DFT results

compound & space group & theory & magnetic moment per atom [μB/atom] \\
\hline
NbI4Br & I4 & r2SCAN+rVV10 & 0.00 \\
AlCrNiO$_4$ & P2/c, No. 13 & r2SCAN+U & 0.00 \\
Bi$_2$Cl$_3$GaTe$_3$ & R$\bar{3}$, No. 148 & r2SCAN+rVV10 & 0.00 \\
Be$_4$Ni$_5$P & C2/m, No. 12 & r2SCAN & 0.00 \\
Ba$_2$H$_6$Os & Fm$\bar{3}$m, No. 225 & r2SCAN & 0.00 \\
Zr6O & P-31m & r2SCAN & 0.00 \\
Ba$_3$MnO$_5$Pd & C2/c, No. 15 & HSE06 & 0.00 \\
BeN$_2$Zr & Pnma, No. 62 & r2SCAN & 0.00 \\
PdMoF5 & Amm2 & r2SCAN+U & 0.00 \\
ordered MgSe$_{0.5}$S$_{0.5}$ & I$\bar{4}$2d, No. 122 & PBE & 0.00 \\
Eu7O7Br4 & R3m & PBE & 1.06 \\
GeRhTh & I4$_1$md, No. 109 & PBEsol & 0.00 \\